First-principles data

With r2SCAN ΔSCF on r2SCAN+rVV10 geometries, we obtain for a C atom (in C5O5W; bonded to O and W; C-O 1.15 Å, C-W 1.96 Å) of the adsorbed product of the step W(CO)6 → W(CO)5* + CO on hydroxylated α-Al2O3(0001), with 15.3 bridging OH per nm² (coverage 0.73 per nm²) (remark: its lab check passed, but had no case like this; the product may have lower forms) a core-level C 1s binding energy (from the vacuum level of the adsorbate-free surface, calibrated to one measured line) of 290.71 eV.
Calculations on Na on Zn's site next to Na on Zn's site in zinc-blende ZnS [F-43m] (charge 0, atom: Na with 4 S at 2.60 to 2.73 Å, part of the defect) with HSE06 ΔSCF on r2SCAN geometries (remark: such values missed their lab check, which had only other elements) yield a core-level Na 1s binding-energy shift (relative to Na on Zn's site at charge -1) of 1.46 eV.